First-principles data

[HSE06 hybrid DFT] Sc2Ti2Sn2O (I4/mmm, tetragonal): near-Fermi-level density of states (DOS, window half-width ≈ 0.4 eV) = 0.686 states/eV per atom
[r2SCAN+D3(BJ)] (0 0 1)-oriented TiV surface (P4/nmm, tetragonal), 6.4 Å slab: near-Fermi-level density of states (DOS, window half-width ≈ 0.2 eV) = 1.115 states/eV per atom
[DFT-LDA] (11-20)-oriented SrMg2Pt surface (R3m, rhombohedral), 13.8 Å slab (remark: doubtful: it includes the strain energy of another functional's geometry): surface formation energy = 0.82 J/m²
[DFT (PBEsol)] (1 1 0)-oriented NbMnIrAl surface (F-43m, cubic), 8.6 Å slab: average nearest-neighbor distance = 2.576 Å, film thickness measured between the outermost atomic centers = 6.661 Å, shortest interatomic distance = 2.525 Å
[r2SCAN meta-GGA] La2Rh4AgAs3 (C222), Cu substituting for Rh (site 2 of 3), 1 in 12: cell parameter a = 5.977 Å, cell length b = 6.081 Å, unit-cell parameter c = 10.38 Å, average distance from the dopant site to its 4 nearest neighbors = 2.474 Å, lattice volume change on a per-atom basis = 0.307 %
[B1WC] AlInSe2 (Cm, monoclinic) (remark: doubtful: it includes the strain energy of another functional's geometry): alloy formation enthalpy from the R3m parent compounds InSe and AlSe = -16.66 meV/atom
[vdW-DF-C09] (1 1 0)-oriented half-Heusler TiNiSb surface, 10.4 Å slab: near-Fermi-level density of states (DOS, window half-width ≈ 0.2 eV) = 0.666 states/eV per atom
[r2SCAN meta-GGA] V3Co5 (Cmmm, orthorhombic): near-Fermi-level density of states (DOS, window half-width ≈ 0.4 eV) = 0.911 states/eV per atom, spin polarization near the Fermi level = 4.60 %, largest single-site spin moment (m_max) = 1.072 Bohr magnetons
[r2SCAN+rVV10] Ti3Co (Cmcm, orthorhombic), neutral interstitial oxygen atom (O(i)), 24-atom cell, Co-rich growth conditions: ΔEf = -3.90 eV
[DFT (PBEsol)] LaHfGe3 (P6_3/mmc, hexagonal): lowest q = 0 optical phonon frequency ν_opt (minus sign if imaginary) = 77.04 cm^-1
[r2SCAN meta-GGA] Ag5BiTe6 (C2/m, monoclinic), neutral tellurium vacancy (V(Te)) (site 2 of 2), periodic cell with 36 atoms: average outward movement of the atoms coordinating the defect site = 0.026 Å, max. displacement of host atoms = 0.489 Å
[r2SCAN meta-GGA] Ga3Al2N3As2 (R3m, rhombohedral): cell parameter a = 3.468 Å, unit-cell parameter c = 43.66 Å
[r2SCAN meta-GGA] Zr4Ti2NbBi (Amm2, orthorhombic): near-Fermi-level density of states (DOS, window half-width ≈ 0.4 eV) = 1.097 states/eV per atom, shear modulus (VRH average) = 26.75 GPa, E_VRH = 73.92 GPa, alloy formation enthalpy from the Amm2 parent compounds Ti6NbBi and Zr6NbBi = 8.105 meV/atom, isotropic Poisson ratio (VRH) = 0.382, longitudinal sound velocity vl (polycrystalline) = 4.330 km s⁻¹
[HSE06 hybrid DFT] (0001)-oriented Mn2Ga2Si surface (P-3m1, trigonal), 14.9 Å slab (remark: doubtful): workfunction = 4.80 eV
[r2SCAN+D3(BJ)-ATM] Li3SrNb4O12 (Im-3, cubic), phosphorus-on-oxygen substitution (P(O)), 1-in-24 replacement: near-Fermi-level density of states (DOS, window half-width ≈ 0.4 eV) = 0.104 states/eV per atom
[DFT (PBEsol)] ScPd5Ag2, (100) film, about 8 Å thick ({110} on the underlying tetragonal axes), with Zn for the outermost Ag: near-Fermi-level density of states (DOS, window half-width ≈ 0.2 eV) = 0.360 states/eV per atom